DFT (r2SCAN) gives KC3H3O4N2·H2O (space group Pnnm) an E$_{form}$ of -0.97 eV/atom. hybrid DFT (HSE06) gives rhombohedral Cu2 Sc1 Se2 Te2 Y1 (space group No. 160) an E$_{form}$ of -1.24 eV/atom. DFT (r2SCAN) gives orthorhombic Li3 Sb1 Te3 (space group No. 33) an E$_{form}$ of -0.77 eV/atom. DFT (r2SCAN) gives tetragonal Al1 Ba1 Li1 Mg1 N4 Si1 (space group No. 82) an E$_{form}$ of -1.21 eV/atom. DFT (r2SCAN) gives hexagonal Ba3 Cl1 F12 I1 Sr4 (space group No. 174) an E$_{form}$ of -3.93 eV/atom. DFT (r2SCAN) predicts that orthorhombic Li3 Nb2 O6 V1 (space group No. 63) has an E$_{form}$ of -2.60 eV/atom. HSE06+D3 predicts that In(OH)S (space group Cmc21) has an E$_{form}$ of -1.02 eV/atom. r²SCANh predicts that triclinic B1 Ge1 Mg15 P31 Sn16 (space group No. 1) has an E$_{form}$ of -0.37 eV/atom. r²SCAN+rVV10 gives orthorhombic Ba2 Ge1 Sr2 Te2 (space group No. 43) an E$_{form}$ of -1.44 eV/atom. DFT (r2SCAN) gives Ca2Hf7O16 (space group R-3) an E$_{form}$ of -3.74 eV/atom. DFT (r2SCAN) predicts that Sm3Si6N11 (space group P4bm) has an E$_{form}$ of -1.53 eV/atom. r²SCAN+rVV10 predicts that tetragonal Ba1 La1 Se1 Sn2 (space group No. 129) (spin-paired calculation) has an E$_{form}$ of -1.25 eV/atom. DFT (r2SCAN) predicts that orthorhombic Hf1 O8 Sn3 (space group No. 51) has an E$_{form}$ of -2.34 eV/atom. DFT (r2SCAN) gives tetragonal N40 Rh1 Sc8 Ti31 (space group No. 83) an E$_{form}$ of -1.91 eV/atom. DFT (r2SCAN) predicts that orthorhombic Al2 Si1 Ti1 (space group No. 51) has an E$_{form}$ of -0.30 eV/atom. DFT (r2SCAN) predicts that cubic Al4 Co1 Ni3 (space group No. 229) has an E$_{form}$ of -0.65 eV/atom. r²SCAN+D4 gives FrLiAl4Sb2Te4 (space group C2) an E$_{form}$ of -0.66 eV/atom. In the lab, O7 V3 (C2/c) shows a formation enthalpy of -2327.9 kJ/mol (298 K). DFT (r2SCAN) gives orthorhombic O7 V3 (space group No. 59) an E$_{form}$ of -2.49 eV/atom. Measurements on GeSe (Pnma) find a formation enthalpy of -50.3 kJ/mol (298.15 K, fluorine combustion calorimetry). DFT (PBEsol) predicts that rhombohedral GeSe has an E$_{form}$ of -0.25 eV/atom. r²SCAN+U+rVV10 gives trigonal Ni1 O7 Tc1 V1 (space group No. 147) an E$_{form}$ of -1.74 eV/atom. DFT (r2SCAN) gives orthorhombic B3 Ni1 Sc1 (space group No. 63) an E$_{form}$ of -0.60 eV/atom. DFT (r2SCAN) predicts that monoclinic Cu7 N16 Ta7 Tc1 Zn1 (space group No. 12) has an E$_{form}$ of -0.61 eV/atom. r²SCANh predicts that trigonal Hf8 Li18 N18 Ti1 (space group No. 164) has an E$_{form}$ of -1.35 eV/atom. DFT (r2SCAN) predicts that Ir2Be2Zn (space group P4/mbm) has an E$_{form}$ of -0.48 eV/atom. r²SCAN+U+rVV10 predicts that triclinic CuPd(HCO$_{3}$)(NO$_{3}$)$_{3}$ (space group No. 2) has an E$_{form}$ of -0.62 eV/atom. DFT (r2SCAN) predicts that InMo3O6 (space group P-62m) has an E$_{form}$ of -1.77 eV/atom. DFT (r2SCAN) predicts that trigonal Au3 C1 Ti2 (space group No. 164) has an E$_{form}$ of -0.55 eV/atom. r²SCAN+rVV10 predicts that trigonal In1 S3 Sb2 Se3 (space group No. 162) has an E$_{form}$ of -0.30 eV/atom. DFT (PBEsol) predicts that tetragonal Pb2 Ru2 Zr3 (space group No. 139) has an E$_{form}$ of -0.33 eV/atom. DFT (r2SCAN) gives tetragonal Fe1 Ni5 Rh2 (space group No. 139) an E$_{form}$ of -0.04 eV/atom. r²SCAN+rVV10 gives rhombohedral In1 Lu3 Na4 P8 S24 (space group No. 146) an E$_{form}$ of -0.94 eV/atom. hybrid DFT (HSE06) predicts that cubic F6 K8 Si1 Te3 (space group No. 221) has an E$_{form}$ of -2.22 eV/atom.